DFT results

Calculations on Be hopping between interstitial positions in TiSi (Pnma, #62) (setting with b shortest and a longest) with r2SCAN yield a Bader charge on Be at the saddle point of 1.09 e, a μ(Be) at the transition state of 0.07 μB, a saddle-point relaxation volume of 12.6 Å^3, a shortest Be–Ti separation in the transition-state geometry of 2.05 angstrom and a shortest Be–Si separation in the transition-state geometry of 2.07 angstrom.

With LDA on r²SCAN+rVV10 geometries, we obtain for a free-standing (01-11) film of 6 cation layers cut from hexagonal (P-3m1) La2O3 (indexed on a 3.9 × 3.9 × 6.1 Å cell, 2×1 cell, with 3 NH3 taken up on each face per 55 Å² cell) (remark: not checked against measurements) a surface energy σ (mean of both faces, relative to the crystal and free NH3 at 0 K) of 0.12 J m⁻², an energy with respect to hexagonal bulk (P-3m1) and isolated NH$_{3}$ molecules at 0 K of 33.5 meV per cation and a reaction energy per NH$_{3}$ taken up by the bare film (negative if exothermic) of -0.840 eV.

With HSE06, we obtain for the oxygen vacancy with 2 added hydrogen atoms near the interface of Al$_{2}$O$_{3}$ on As-terminated In$_{0.5}$Ga$_{0.5}$As(001) (1.0 Å into amorphous Al$_{2}$O$_{3}$ from interface 1, the upper As-terminated In$_{0.5}$Ga$_{0.5}$As(001) face against Al$_{2}$O$_{3}$) (remark: one site in one model) a net magnetic moment (spin only) in charge state 0 of 0.00 μB.

With ωB97M-V//r²SCAN+rVV10, we obtain for the reaction Zn* + F* + H(Me2amd)(g) → Zn(Me2amd)* + HF(g) (Me2amd = N,N'-dimethylacetamidinate) at the added Zn atom (originally bonded to 5 F) on ZnF$_{2}$(110) with a single ZnF$_{2}$ unit added (1.65 nm² surface cell) (remark: not checked against measurements) a reaction energy for uptake of the ligand of -0.60 eV.

Calculations on the etch step *GeF + *O + HF(g) + HF(g) → *GeF-F + *O-H + HF(g) (HF splitting its H-F bond over GeF and O, with a second HF as the proton's relay) on GeO$_{2}$(110) (rutile) with a fluorinated surface of 5.6 terminal and 5.6 bridging F per square nanometre (1.07 nm² surface cell) with r²SCAN+rVV10 (remark: not checked against measurements; sensitive to the slab's thickness) yield an E$_{coads}$ (both molecules before reaction, negative when bound) of -0.81 eV.

With optB86b-vdW on r²SCAN geometries, we obtain for Cr diffusion via vacancies in ZrSi$_{2}$ (Cmcm, #63) (on Zr's site, paired with a Zr vacancy, axes c < a < b) a μ(Cr) at the transition state of 1.48 μB.

Calculations on an O atom (bonded to 2 In and 1 Zn; to 2 In and 2 Zn without the defect; 2.97 Å from the defect) at an O vacancy holding two H (charge 0; as two H on metals; the missing O was bonded to 2 In and 2 Zn; nearest metals Zn at 2.0 Å, In at 2.1 Å, Zn at 2.5 Å, In at 2.7 Å and In at 3.4 Å) in indium zinc oxide (amorphous, 1 In per 1 Zn) with HSE06 on r²SCAN geometries (remark: such values missed their lab check; a learned potential made the glass; the structure isn't a minimum in HSE06) yield a ¹⁷O quadrupolar coupling constant C_Q of -4.26 MHz.

With harmonic transition-state theory on RPBE//rev-vdW-DF2, we obtain for Si$_{2}$H$_{6}$* → SiH$_{3}$SiH$_{2}$* + H* on NiSi(111) (Ni/Si-terminated) with 1.3 nm⁻² of preadsorbed N,N'-diisopropylacetamidinate (1.54 nm² cell, iPr-amd: N,N'-diisopropylacetamidinate) (remark: the layer rearranges into a higher form than its reference, and a lower one may exist; the barrier may be far too high, as the top wasn't joined to the reactant; no saddle, as the path falls straight to the products) a log10 of the reverse rate coefficient in s⁻¹ per surface site at 300 °C, for unit coverages of the reacting species of 1.1.